1. Ca₃Ag₅Ga₆ (No. 71): DFT-r2SCAN small-sphere absorption in water over the 400–700 nm range 18 μm²/μm³, small-sphere absorption in water over the 700–1350 nm range 3.8 μm²/μm³
2. Ba₂PdPt₄Sn₃ (No. 115): DFT-r2SCAN small-sphere absorption in water over the 400–700 nm range 26 μm²/μm³, small-sphere absorption in water over the 700–1350 nm range 7.5 μm²/μm³